Simulation summary

ordered Mg₀.₇₅Zn₀.₂₅Te [P4̄3m, No. 215], (111) in-plane biaxial strain of +4.5%, no out-of-plane cell relaxation / DFT (PBEsol) / lowest zone-center optical phonon frequency (negative if imaginary): 59.50 cm-1 / mean electronic dielectric constant ε_∞: 6.428 / long-wavelength refractive index n_∞ averaged over polarisation directions: 2.535
Pb₂La₂S₃OCl₂ [Pm, No. 6] / DFT (r2SCAN) (remark: without LO-TO splitting) / maximum zone-center phonon frequency (no LO-TO splitting): 428 cm-1